DFT results

Crystal	Symmetry	Case	Theory	Remark	Result
PtSeTe	No. 156	-	rVV10	-	near-Fermi-level density of states (DOS, window half-width ≈ 0.4 eV) 0.389 states/eV per atom
Mn2Pd3Au6	C2/m	-	optB86b-vdW	doubtful: it includes the strain energy of another functional's geometry	ΔE_f -0.14 eV per atom
Ti6PdIn	Pm-3	Pt substituting for Pd, 1 in 4	r2SCAN-L	doubtful: it includes the strain energy of another functional's geometry	substitutional energy -1.27 eV
(11-20)-oriented Ti4InBiN2 surface	No. 187	4.8 Å slab	DFT (r2SCAN)	-	surface energy γ 1.40 J/m2
BaAgSbSe3	P21/m	(010) surface, 12.7 Å film	hybrid DFT (HSE06)	doubtful: it includes the strain energy of another functional's geometry	surface energy γ 0.37 J/m2
Hf2TaS4Se2	No. 12	two-dimensional crystal, 4-layer-thick film	SCAN+rVV10	-	work function 5.25 eV
RhTeBr	No. 12	two-dimensional crystal, 1-layer slab	TASK	-	ionization potential (IP) 5.43 eV
Hf3Al2	P42/mnm	(100) surface, 7.5 Å film	r2SCAN+SOC	-	work function 3.82 eV
(001)-oriented YAu2 surface	No. 139	8.9 Å slab	HSEsol	doubtful: it includes the strain energy of another functional's geometry	surface energy γ 1.59 J/m2
(10-10)-oriented LiYbCu2P2 surface	No. 164	13.6 Å slab	hybrid DFT (HSE06)	-	near-Fermi-level density of states (DOS, window half-width ≈ 0.2 eV) 0.344 states/eV per atom
La3Ag3Zn8	No. 12	-	hybrid DFT (HSE06)	-	near-Fermi-level density of states (DOS, window half-width ≈ 0.4 eV) 0.461 states/eV per atom
LaPd7	Fm-3m	neutral La interstitial, 32-atom cell	r2SCAN+SOC	-	near-Fermi-level density of states (DOS, window half-width ≈ 0.4 eV) 0.588 states/eV per atom
orthorhombic LaTiO3	No. 62	Ni atom occupying a Ti lattice site (NiTi), 1 out of 8	hybrid DFT (HSE06)	doubtful: the cell isn't fully relaxed	near-Fermi-level density of states (DOS, window half-width ≈ 0.4 eV) 0.003 states/eV per atom; M_tot per cell 2 μ_B; maximum local spin moment 1.740 μ_B
Zr2GaSe3S	C2/m	-	DFT-PBEsol	-	density 5.076 g/cm³; mean nearest-neighbour (NN) spacing 2.677 angstrom; a-axis length 12.65 angstrom; unit-cell edge length b 7.297 angstrom; unit-cell edge length c 7.389 angstrom; conventional unit cell angle β 90.00 deg
NiAgCu4Al2	No. 160	neutral Al-on-Ni antisite defect (AlNi), cell size N_atoms = 32	DFT (r2SCAN)	-	near-Fermi-level density of states (DOS, window half-width ≈ 0.4 eV) 0.295 states/eV per atom
Rh3Co7	No. 38	-	PBEsol+DMFT	-	largest persistent d-electron local moment in the paramagnet 0.833 μ_B; instantaneous d-shell moment (maximum over sites) 1.660 μ_B; ratio of the quasiparticle effective mass to the band mass 2.048
(100)-oriented Ni5Ge surface	No. 65	7.1 Å slab	DFT (r2SCAN)	-	near-Fermi-level density of states (DOS, window half-width ≈ 0.2 eV) 0.895 states/eV per atom; spin polarization around the Fermi energy -50.22 %; maximum local spin moment 0.633 μ_B
Au3Cu	R-3m	(10-10) surface, 8.2 Å film	DFT-PBEsol	-	near-Fermi-level density of states (DOS, window half-width ≈ 0.2 eV) 0.315 states/eV per atom
ZnMn3O7	R-3	Ag substituting for Zn, 1 in 4	DFT-PBEsol	not the ground state	M_tot per cell 35 μ_B; maximum local spin moment 2.522 μ_B
pyrite-type GeN2	No. 205	Br atom occupying a Ge lattice site (BrGe), 1 out of 8	rMS-RPBEl	-	M_tot per cell 1 μ_B; maximum local spin moment 0.253 μ_B
ScPtAgZn	F-43m	-	DFT-PBEsol	-	ΔE_f -0.61 eV per atom
(10-11)-oriented Mn3Sb2 surface	No. 166	4.5 Å slab	DFT (r2SCAN)	doubtful	surface energy γ 0.55 J/m2
La4As3Se	No. 13	-	r2SCAN+D4	-	near-Fermi-level density of states (DOS, window half-width ≈ 0.4 eV) 0.273 states/eV per atom
Sr5Pb3F	No. 69	As atom occupying a Pb lattice site (AsPb) (9-fold site), 1 out of 12	PET-OMAD-S (machine-learned potential)	-	substitutional energy -1.20 eV